Computed values

With vdW-DF-cx, we obtain for InGaAs₂ (R3̄m) (remark: doubtful: it includes the strain energy of another functional's geometry) an E_f of -0.09 eV atom⁻¹.